Computed values

1. gas-phase dissociative ionization e⁻ + HfCpF3 → HfF3⁺ + Cp + 2 e⁻: ωB97M-V//ωB97X-D3(BJ) (remark: not checked against measurements) reaction threshold energy from thermochemistry at 0 K 12.43 eV